Computed values

We ran MEAM (force field) on hexagonal Laves phase NbFe2 (shear strain of +1.5% between the [0001] and [1-100] directions) and found that its strain-induced change in total energy is 0.570 meV/atom and its shearing stress (τ) is 0.896 GPa.